Calculated properties

According to RPBE//r2SCAN+rVV10, the reaction SiHCl(g) + H* → SiH2Cl* (insertion in a surface bond) at a surface Si atom on H/Si(111) (cell area 1.15 nm²) (remark: not checked against measurements) has an energy barrier relative to the adsorbed reactants of 0.01 eV, an energy of the transition state with respect to the infinitely separated reactants of -0.11 eV and an E$_a$ (reverse) of 1.70 eV.
According to RPBE//r2SCAN+rVV10, the reaction O-SiPh(OMe)2* + H2O → O-SiPh(OH)(OMe)* + MeOH (co-reactant's ligand exchange; following O-H* + SiPh(OMe)3 → O-SiPh(OMe)2* + MeOH; the grafted Si is bonded to one O of the surface) on α-cristobalite SiO2(101) with 4.9 single silanols per nm² (1.63 nm² cell) (remark: r2SCAN+rVV10 missed its lab check on barriers; a higher saddle may lie on the way) has an activation barrier relative to the adsorbed state of 1.41 eV, a TS energy vs. separated reactants of 1.17 eV and a ΔE‡_rev (adsorbed products) of 1.40 eV.
At the r2SCAN+rVV10 level, the etch step (*N)2(*NH)Si(NH2) + HF(g) → (*N)2SiF(NH2)···*NH2 (HF adding across the Si-N back bond (to *NH)) on Si$_3$N$_4$ (amorphous, surface NH$_2$: 4.3 nm⁻², surface NH: 4.3 nm⁻²) (at the Si that starts bonded to N at 1.71, N at 1.71, N at 1.81 and N at 1.85 Å, 1.16 nm² cell) (remark: this method missed its lab check on barriers; a lower path may exist; its edge-sharing tetrahedra may be unusually reactive; one patch of a glass that a learned potential made; one site of one small amorphous model; the surface is metastable, as it has a lower form) shows an activation barrier relative to the adsorbed reactants of 1.67 eV and an E$_{TS}$ (relative to separated reactants) of 0.73 eV.
At the r2SCAN+rVV10 level, the reaction Mo(CO)6 → Mo(CO)5* + CO on a-Ta$_2$O$_5$ (4.7 OH/nm²) (surface cell area 1.27 nm²) (remark: this method missed its lab check on barriers; one patch of a glass that a learned potential made; the slab has a lower form) shows an activation energy from the adsorbed state of 1.24 eV and an apparent activation energy relative to the separated reactants of 0.42 eV.